First-principles data

gas-phase addition reaction of RuO<sub>4</sub> with SiH<sub>2</sub>Cl<sub>2</sub> giving RuO<sub>3</sub>(SiH<sub>2</sub>ClO)Cl | transition-state theory with Eckart tunneling on PW6B95-D3(BJ)//ωB97X-D3(BJ) (remark: not checked against measurements; may be far slower at low pressure) | log10 of the rate constant in cm³ molecule⁻¹ s⁻¹ (100 °C, high-pressure limit): -29.2 | log10 of the rate constant in cm³ molecule⁻¹ s⁻¹ (200 °C, high-pressure limit): -25.9 | log10 of the rate constant in cm³ molecule⁻¹ s⁻¹ (300 °C, high-pressure limit): -23.8 | log10 of the rate constant in cm³ molecule⁻¹ s⁻¹ (400 °C, high-pressure limit): -22.3
amorphous Al2O3 with 7.2 OH per nm², reaction Si3H8 → SiH(SiH3)2* + H*, 1.11 nm² cell | r²SCAN+rVV10 (remark: this method missed its lab check on barriers; a higher saddle may lie on the way; one patch of a glass that a learned potential made; the slab has a lower form) | transition-state energy (relative to the separated reactants): 0.66 eV
the reaction Ru(C6H6)(chd)(g) + 5 H2(g) → Ru(s) + 6 C2H4(g), chd: 1,3-cyclohexadiene | CCSD(T) with measured sublimation enthalpies | reaction enthalpy at 298 K: 0.57 eV
AlF adsorbed on Al/Co-terminated CoAl(110) | RPBE//rev-vdW-DF2 (remark: the same calculation in rev-vdW-DF2 missed its lab check on binding energies) | harmonic free energy of adsorption at 10 Pa (200 °C): -1.37 eV | harmonic free energy of adsorption at 10 Pa (300 °C): -1.14 eV | harmonic free energy of adsorption at 10 Pa (400 °C): -0.91 eV
interstitial Al in a-SiN:H with 20 at.% H, charge state +3, E<sub>F</sub> at midgap, averaged over the lowest-energy site of each cell | r²SCAN (remark: not checked against measurements; the glass is a bond-switching model; the guest binds to a flaw of the glass in some cells) | solution energy (against bulk Al): 2.70 eV | solution energy (against a free Al atom): -0.89 eV
gas-phase bond fission of SFCl yielding SCl + F | PBE0-D3(BJ)//ωB97X-D3(BJ) (remark: not checked against measurements) | bond dissociation energy at 0 K: 3.43 eV
InSb in F-43m, no. 216, substitutional Ga on the In site at the (111) intrinsic stacking fault, charge state 0 | r²SCAN (VASP) | relaxation volume (far from the fault): -14.7 Å³
gas-phase reaction H2O + cyclo[NHSiH2NHSiH2] → NH2SiH2NHSiH2OH, second reactant: a molecular model of a silazane ring of two Si; surface modeled: silicon nitride | ωB97M-V//ωB97X-D3(BJ) (remark: not checked against measurements; a structure keeps a stray imaginary mode) | activation enthalpy at 298 K (from separated reactants, singlet path): 51.1 kJ/mol